When Zr₃W₃Bi₂ (R32) is calculated with GGA-PBE, the average DOS within approximately ±0.2 eV of the Fermi level is 0.493 states/eV per atom.